Calculated properties

BiCo2O6 in P42/mnm by r2SCAN => crystallographic density D<sub>x</sub> 7.49 g/cm^3, energy above the lowest-energy combination of other phases 120 meV atom⁻¹, cohesive energy of the solid 4.19 eV/atom, Fermi-level density of states 0.17 per eV per atom
Sr5Ga6O14 in P21/c by r2SCAN => B<sub>0</sub> 97 GPa
Ti<sub>3</sub>Bi<sub>2</sub> in P4/nmm by r2SCAN => net magnetization 0.00 μB per atom
YPb<sub>3</sub> in Pm-3m by r2SCAN => B<sub>0</sub> 55 GPa
Li<sub>2</sub>EuGeSe<sub>4</sub> in I-42m by r2SCAN => elastic shear modulus 21 GPa, modulus of elasticity 54 GPa
Cu<sub>2</sub>HgGeSeS<sub>3</sub> in Cm by HSE06 => calculated E<sub>g</sub> (direct) 0.97 eV, calculated fundamental gap including spin–orbit effects 0.96 eV
CuPdSbS3 in P212121 by Boltzmann equation in r²SCAN+rVV10 => proportion of κ<sub>L</sub> due to wave-like phonon tunnelling at 300 K (Boltzmann equation, r2SCAN) 4.52 %, lattice thermal conductivity anisotropy ratio κ<sub>max</sub>/κ<sub>min</sub> at 300 K (BTE, r2SCAN) 1.59, lattice contribution to the thermal conductivity along the least conducting axis at 300 K, calculated by solving the BTE with the r²SCAN functional 2.59 W/(m K), average phonon linewidth-to-frequency ratio at 300 K from the Boltzmann transport equation with r2SCAN 1.38 %, r2SCAN BTE lattice thermal conductivity at 300 K, averaged over x, y and z 3.10 W/(m K)
CuAu-I ordered InGaAs<sub>2</sub> in P-4m2 by G0W0@r²SCAN (with r²SCAN's spin-orbit coupling added) => calculated G0W0+SOC direct band gap 0.60 eV, lowest direct bandgap relative to the fundamental bandgap (one-shot GW with spin-orbit interaction) 0.00 eV